Computed values

At the LAK on r2SCAN geometries level, a Zn atom (bonded to 3 O; to 4 O without the defect; 1.83 Å from the defect) at an O vacancy (charge 0; the missing O was bonded to 1 In, 1 Ga and 1 Zn; nearest metals In at 1.6 Å, Ga at 1.7 Å, Zn at 1.8 Å, In at 3.7 Å and Zn at 4.0 Å) in low-density amorphous structure of InGaZnO4 at 4.75 grams per cubic centimetre (remark: such values missed their lab check; a learned potential made the glass) shows a zinc-67 quadrupolar coupling C_Q of -17.9 MHz.